r²SCAN+rVV10 run on LiCePo2 (R-3m) finished: mean Bader basin volume (Li) = 4.5 Å³, mean Bader basin volume (Ce) = 23.6 Å³, mean Bader basin volume (Po) = 51.7 Å³
r2SCAN meta-GGA run on Y₂W₂Ge₂C (C2/m) finished: mean Bader basin volume (Y) = 15.1 Å³, mean Bader basin volume (W) = 18.5 Å³, mean Bader basin volume (Ge) = 22.4 Å³, mean Bader basin volume (C) = 14.7 Å³
r²SCAN+U run on BaTi₂(P₂O₇)₂ (C2/c) finished: mean Bader basin volume (Ba) = 24.6 Å³, mean Bader basin volume (Ti) = 8.3 Å³, mean Bader basin volume (P) = 2.8 Å³, mean Bader basin volume (O) = 15.8 Å³
r2SCAN meta-GGA run on Rb₂Nb(IO₃)₆ (R-3) finished: mean Bader basin volume (Rb) = 25.5 Å³, mean Bader basin volume (Nb) = 10.2 Å³, mean Bader basin volume (I) = 17.0 Å³, mean Bader basin volume (O) = 15.7 Å³
r2SCAN meta-GGA run on NiRu₂Pt (Pmma) finished: mean Bader basin volume (Ni) = 10.4 Å³, mean Bader basin volume (Ru) = 13.1 Å³, mean Bader basin volume (Pt) = 16.6 Å³
r²SCAN+rVV10 run on Zr₂Te₃ (P2₁/m) finished: mean Bader basin volume (Zr) = 15.9 Å³, mean Bader basin volume (Te) = 37.1 Å³
r²SCAN+U run on FeAlTeO₆ (P-31c) finished: mean Bader basin volume (Fe) = 8.0 Å³, mean Bader basin volume (Al) = 3.1 Å³, mean Bader basin volume (Te) = 8.3 Å³, mean Bader basin volume (O) = 12.1 Å³
r2SCAN meta-GGA run on Cu₃AlSe₄ (I-42m) finished: mean Bader basin volume (Cu) = 14.5 Å³, mean Bader basin volume (Al) = 6.5 Å³, mean Bader basin volume (Se) = 29.4 Å³
r²SCAN+rVV10 run on Y₃ZnTe (C2/m) finished: mean Bader basin volume (Y) = 22.5 Å³, mean Bader basin volume (Zn) = 28.9 Å³, mean Bader basin volume (Te) = 38.3 Å³
r2SCAN meta-GGA run on Sr6Pd3Zn (P21/m) finished: mean Bader basin volume (Sr) = 27.7 Å³, mean Bader basin volume (Pd) = 45.7 Å³, mean Bader basin volume (Zn) = 44.3 Å³
r²SCAN+rVV10 run on RbAgMnTe₂ (Cmme) finished: mean Bader basin volume (Rb) = 30.2 Å³, mean Bader basin volume (Ag) = 25.7 Å³, mean Bader basin volume (Mn) = 15.7 Å³, mean Bader basin volume (Te) = 44.3 Å³
r²SCAN+U run on TlPbFeF₆ (P3) finished: mean Bader basin volume (Tl) = 26.3 Å³, mean Bader basin volume (Pb) = 22.6 Å³, mean Bader basin volume (Fe) = 7.3 Å³, mean Bader basin volume (F) = 14.3 Å³